r2SCAN+U gives betaII-Li$_2$FeSiO$_4$ a hull distance of 0.0 meV atom⁻¹ and a mass per unit volume of 3.27 g/cc. r2SCAN predicts that PrZr3F15 in R3m (remark: 4f levels left out) has a hull distance of 16 meV atom⁻¹ and a mass per unit volume of 4.26 g/cc.